[r²SCAN] orthorhombic W4IrPt3 (Fmm2, #42), uniaxial strain ε = +1.6% along [010]: cell parameter a = 5.481 Å, b lattice parameter = 9.104 Å, unit-cell edge length c = 9.827 Å, density = 20.49 g cm⁻³, mean nearest-neighbour (NN) spacing = 2.740 Å, shortest W–neighbor distance in the first coordination shell = 2.737 Å
[rev-vdW-DF2] trigonal Hf4SnSe8Te2 (P3m1, #156): average DOS within approximately ±0.4 eV of the Fermi level = 0.167 states/eV per atom
[r²SCAN] hexagonal Zr6IrSb2 (P-62m, #189), under biaxial strain of -1.2% in the (0001) plane: strain perpendicular to the (0001) plane = 1.179 %
[LDA] tetragonal Rh4NiAuZn6 (I4/mmm, #139) (remark: doubtful: it includes the strain energy of another functional's geometry): heat of formation = -0.34 eV atom⁻¹